Calculated properties

| Formula | Space group | Case | Functional | Result |
|---|---|---|---|---|
| In5GaAs2P2Sb2 | #5 | - | GGA-PBEsol | formation energy -0.14 eV atom⁻¹ |
| CsCuC2 | #131 | uniaxially strained by +0.75% along [110] | GGA-PBEsol | cell volume per atom 27.2 Å³/atom |